Computed values

crystal & symmetry & system & measured & method & remark & result \\
\hline
Sr$_{4}$GeSeI$_{2}$ & P2/m, #10 & - & - & DFT (PBEsol) & - & reflectivity at 589 nm 28.37 %; refractive index at 589 nm 2.742; imaginary part of the refractive index at 589 nm 1.145; refractive index at 193 nm 1.865; imaginary part of the refractive index at 193 nm 1.560 \\
zincblende IrN & - & - & - & DFT (r2SCAN) & - & reflectivity at 589 nm 69.08 % \\
BaAg$_{2}$PbSSe$_{3}$ & Cm, #8 & - & - & SCAN & - & reflectivity at 589 nm 20.34 %; refractive index at 589 nm 2.325; imaginary part of the refractive index at 589 nm 0.787; refractive index at 193 nm 1.660; imaginary part of the refractive index at 193 nm 1.671 \\
HfSn2 & Cmcm & +4.5% shear strain between [001] and [010] & - & DFT (r2SCAN) & - & reflectivity at 589 nm 55.96 %; refractive index at 589 nm 3.938; imaginary part of the refractive index at 589 nm 3.374; refractive index at 193 nm 1.048; imaginary part of the refractive index at 193 nm 2.806 \\
CuCNSe & P6$_{3}$mc, #186 & using the CuCNS cell parameters & - & HSE06+BSE & - & reflectivity at 589 nm 19.09 %; refractive index at 589 nm 2.551 \\
Ni$_{2}$N (nickel nitride) & P4$_{2}$/mnm, #136 & - & - & DFT (r2SCAN) & - & reflectivity at 589 nm 60.13 %; refractive index at 589 nm 3.203; imaginary part of the refractive index at 589 nm 3.804; refractive index at 193 nm 1.338; imaginary part of the refractive index at 193 nm 1.188 \\
Al$_{2}$GaN$_{2}$As & I4mm, #107 & - & - & LAK & doubtful: the result may have an error that comes from the set-up or the analysis & reflectivity at 589 nm 13.92 %; refractive index at 589 nm 1.666; imaginary part of the refractive index at 589 nm 0.796 \\
Cr & Im-3m & +1% biaxial strain in the (001) plane, other dimensions held & unstrained Cr (Im-3m): refractive index = 3.1348 (at 633 nm) & DFT (r2SCAN) & - & reflectivity at 589 nm 62.65 %; refractive index at 589 nm 4.958; refractive index at 193 nm 0.534 \\
Hg4Se3S & Pm & - & - & DFT-LDA & doubtful: the cells may differ in a second way, such as a distortion that only some of them made, so their differences needn't come from the stated change & reflectivity at 589 nm 36.29 % \\
Fe-Ni-Zn compound FeNi$_{9}$Zn$_{2}$ & P4/mmm, #123 & - & - & DFT (PBEsol) & - & reflectivity at 589 nm 69.66 %; refractive index at 589 nm 2.224; imaginary part of the refractive index at 589 nm 4.351; refractive index at 193 nm 1.148; imaginary part of the refractive index at 193 nm 1.876 \\
W$_{3}$NbAl$_{2}$N$_{2}$ (tungsten niobium aluminum nitride) & P3m1, #156 & - & - & DFT (r2SCAN) & - & reflectivity at 589 nm 47.94 %; refractive index at 589 nm 4.309; refractive index at 193 nm 2.233; imaginary part of the refractive index at 193 nm 2.419 \\
Cs$_{2}$GeClBr$_{3}$ & Immm, #71 & - & - & GAM & doubtful & reflectivity at 589 nm 19.21 %; imaginary part of the refractive index at 589 nm 0.430 \\